In₃N₂P (Cc), neutral N-on-P antisite (N_P), 36-atom supercell, elemental reference states
functional: r²SCAN
E_form: 0.6 eV

Ti8Cd2CuAg (Pmm2)
functional: PET-OMat-S (machine-learned potential)
remark: doubtful: it relaxed to a cell whose proportions differ from the given one's by over 8%
heat of formation: -0.1 eV per atom

Hf2TaMoSi2 (Pmc21)
functional: SevenNet-l3i5 (machine-learned potential)
lowest ω_opt(Γ) (< 0 if imaginary): 69.80 cm^-1

Cs2KCdF6 (C2/m)
functional: HSE
density of states N(E) averaged over approximately E_F ± 0.4 eV: 0.528 states/eV per atom

Ge₅Si₂C (Pm), neutral missing C atom (v_C), 32-atom supercell, elemental reference states
functional: LDA
remark: doubtful: it includes the strain energy of another functional's geometry
E_form: -0.8 eV

Cs₂CaI₄ (I4/mmm), (1 0 0) facet, 12.1 Å thick
functional: HISS
ionization potential: 6.5 eV

Ti₃In₂, (10-11) film, film thickness ~8 Å, {411}-oriented with respect to the parent cubic axes
functional: MGGAC
density of states N(E) averaged over approximately E_F ± 0.2 eV: 0.648 states/eV per atom
DOS spin polarization near E_F: 10.78 %
max. atomic spin moment m_s: 1.055 μ_B

Ni₃Zn₄ (P6₃/m), Al replacing Zn (Al_Zn) (next to 9 Ni and 3 Zn), 1/16 substitution
functional: GGA-PBEsol
substitution energy: -0.9 eV

Ti₃CoAl₈ (P2/m), neutral Co-on-Ti antisite (Co_Ti) (next to 10 Al and 2 Co), 24-atom supercell, elemental reference states
functional: MS-B86bl
remark: doubtful: it includes the strain energy of another functional's geometry
E_form: 1.0 eV

Cu₂Pt₃Ag₄ (Imm2)
functional: MACE-MPA-0 (machine-learned potential)
G_H: 41.66 GPa
Hill-averaged Young's modulus: 112.8 GPa
max. Γ phonon freq. (computed cell): 170.7 cm^-1
formation energy referenced to the I4/mmm phases of Pt₅Ag₄ and Cu₅Ag₄: -39.02 meV/atom
Voigt-Reuss-Hill Poisson ratio ν_VRH: 0.355
speed of sound (longitudinal, polycrystalline): 3.728 km/s

RbCrC₂O₆ (R3̄), Ge replacing C (Ge_C), 1/8 substitution
functional: DD-r²SCANH
calculated maximum gap around the Fermi energy: 6.033 eV
calculated gap between the highest occupied and lowest unoccupied levels: 6.033 eV
total spin moment m_s of the cell: 12 μ_B
max. atomic spin moment m_s: 2.665 μ_B

CrPd₁₄Ga (P4/mmm), neutral Cr-on-Pd antisite (Cr_Pd) (site 2 of 5), 32-atom simulation cell
functional: v2-sregTM
remark: doubtful
total spin moment m_s of the cell: 9.376 μ_B